| crystal | symmetry | case | theory | remark | formation energy [eV] | experimental value |
|---|---|---|---|---|---|---|
| Al8As7Sb | Pm | neutral H interstitial, 32-atom cell, from the pure elements | PBEsol | - | 1.60 | - |
| trigonal GaInN$_{2}$ | P3m1, #156 | Vac$_{In}^{0}$ center (site 2 of 3), 36-atom supercell, elemental reference states | PBE+D3(BJ) | doubtful: it includes the strain energy of another functional's geometry | 5.82 | - |
| TiMo3N4 | P-6m2 | neutral N vacancy (next to 6 Mo), under +1.5% of biaxial strain in the (0001) plane, 32-atom cell, from the pure elements | MACE-MPA-0 (machine-learned potential) | - | 1.42 | - |
| Sc7InN8 | C2/m | neutral N vacancy (site 3 of 3), 32-atom cell, from the pure elements | PET-OMat-S+D3(BJ) (machine-learned potential) | - | 3.12 | - |
| Na2CdSn | P63/mmc | neutral Cd-on-Sn antisite, 32-atom cell, from the pure elements | PBE | doubtful: it includes the strain energy of another functional's geometry | 0.51 | - |
| trigonal GaAl$_{2}$P$_{2}$As | P3m1, #156 | Vac$_{Al}^{0}$ center (next to 4 P), 24-atom supercell, elemental reference states | MACE-MPA-0 (machine-learned potential) | - | 3.80 | - |
| SnHfS$_{2}$Se$_{2}$ | - | Vac$_{Hf}^{0}$ center in a sheet, 36-atom supercell, elemental reference states | PBE | doubtful: it includes the strain energy of another functional's geometry | 5.90 | - |
| trigonal MoSTe | P3m1, #156 | Vac$_{Mo}^{0}$ center (site 2 of 4), 36-atom supercell, elemental reference states | rev-vdW-DF2 | - | 3.77 | - |
| tetragonal ZrHfGe$_{2}$O$_{8}$ | I$\bar{4}$, #82 | Vac$_{Ge}^{0}$ center (site 2 of 2), 24-atom supercell, elemental reference states | PBE | - | 10.46 | - |
| rhombohedral AlInMgO$_{4}$ | R3m, #160 | Vac$_{Al}^{0}$ center, 28-atom supercell, elemental reference states | MACE-MPA-0 (machine-learned potential) | - | 10.86 | - |
| orthorhombic InCuSSe | Pmm2, #25 | Vac$_{Se}^{0}$ center, 32-atom supercell, elemental reference states | PBE+D3 | doubtful: it includes the strain energy of another functional's geometry | 1.77 | - |
| LaTaO4 | C2/c | neutral O vacancy (4-fold site), 24-atom cell, from the pure elements | vdW-DF-C09 | doubtful: it includes the strain energy of another functional's geometry | 6.46 | - |
| SrCaF4 | P4/mmm | neutral Sr vacancy, 48-atom cell, from the pure elements | r2SCAN | - | 14.99 | - |
| trigonal Te | P3$_{1}$21, #152 | Vac$_{Te}^{0}$ center, 27-atom supercell, elemental reference states | MACE-MPA-0 (machine-learned potential) | doubtful: it relaxed to a cell whose proportions differ from the given one's by over 8% | 0.24 | Te (P3121): vacancy formation energy 0.8 eV (single crystal, approximate, from quenched-in acceptor concentration attributed to vacancies, quenching) |
| SnSi3Ge4 | P3m1 | neutral Ge vacancy (site 4 of 4), 32-atom cell, from the pure elements | PBE | - | 2.86 | - |
| TaNb2WC2 | P3m1 | neutral Ta vacancy, 24-atom cell, from the pure elements | PET-OMAD-S (machine-learned potential) | - | 4.77 | - |